First-principles data

With optB88-vdW//rev-vdW-DF2, we obtain for CH2CHCH2 overlayer on Mo(110) (A = 1.12 nm²) a mean formation energy per adsorbate (0.9 per nm², against CH4(g) and H2(g)) of 1.24 eV, a mean formation energy per adsorbate (1.8 per nm², against CH4(g) and H2(g)) of 1.24 eV, a mean formation energy per adsorbate (2.7 per nm², against CH4(g) and H2(g)) of 1.27 eV, a mean formation energy per adsorbate (3.6 per nm², against CH4(g) and H2(g)) of 1.39 eV, a mean formation energy per adsorbate (4.5 per nm², against CH4(g) and H2(g)) of 1.75 eV and a mean formation energy per adsorbate (5.3 per nm², against CH4(g) and H2(g)) of 2.21 eV.
With RPBE//rev-vdW-DF2, we obtain for SiH overlayer on Ru(10-15) (A = 1.35 nm²) (remark: at best metastable in rev-vdW-DF2) a mean formation energy per adsorbate (3.0 per nm², against SiH4(g) and H2(g)) of -1.94 eV and a mean formation energy per adsorbate (14.8 per nm², against SiH4(g) and H2(g)) of -1.06 eV.